First-principles data

Ba3Nb4O13 [C2/c], (100) surface / G0W0 from r²SCAN, with the vacuum from r²SCAN (remark: about 0.7 eV more on a face of like energy) / electron affinity by G0W0 at the most stable face 0.95 eV / ionisation energy by G0W0 at the most stable face 7.62 eV
O5Sc2Ti(110) slab [Cmc21] / G0W0 from r²SCAN, with the vacuum from r²SCAN / electron affinity by G0W0 at the most stable face 2.21 eV / ionisation energy by G0W0 at the most stable face 7.73 eV
ErO6Sm3(21-34) slab [R-3] / G0W0 from r²SCAN, with the vacuum from r²SCAN (remark: about 0.3 eV less on a face of like energy; 4f levels left out) / electron affinity by G0W0 at the most stable face 0.33 eV / ionisation energy by G0W0 at the most stable face 6.38 eV
As2O8Pb3(100) slab [P21/c] / G0W0 from r²SCAN, with the vacuum from r²SCAN / electron affinity by G0W0 at the most stable face 1.63 eV / ionisation energy by G0W0 at the most stable face 7.02 eV
Bi4Ge3O12 [I-43d], (110) surface / G0W0 from r²SCAN, with the vacuum from r²SCAN / electron affinity by G0W0 at the most stable face 2.32 eV / ionisation energy by G0W0 at the most stable face 7.95 eV
O7PbTi3(100) slab [P21/m] / G0W0 from r²SCAN, with the vacuum from r²SCAN (remark: about 0.7 eV more on a face of like energy) / electron affinity by G0W0 at the most stable face 2.64 eV / ionisation energy by G0W0 at the most stable face 6.33 eV